r2SCAN+rVV10 predicts that PCl$_{3}$ adsorbed on OH-terminated amorphous SiO$_{2}$ (4.1 OH nm⁻²) (coverage 0.69 per nm², intact) (remark: one small patch, and a learned potential made the glass; the surface is metastable, as it has a lower form) has a shortest nonbonded distance from adsorbate Cl to surface H of 2.61 Å and a largest change in P-Cl bond length on adsorption of 0.040 Å.
r2SCAN+rVV10 predicts that PCl$_{3}$ on NH-covered TiN(111) (θ = 1 ML NH, next-layer N sites) (coverage 1.08 per nm², intact) (remark: an idealized termination) has a shortest nonbonded distance from adsorbate Cl to surface H of 2.75 Å and a largest change in P-Cl bond length on adsorption of 0.012 Å.
r2SCAN+rVV10 predicts that SiHCl$_{3}$ on the fully Si–CH$_{3}$ terminated Si(111) surface (coverage 0.87 per nm², intact) has a shortest nonbonded distance from adsorbate Cl to surface H of 3.10 Å, a largest change in Si-Cl bond length on adsorption of 0.001 Å and a largest change in Si-H bond length on adsorption of 0.000 Å.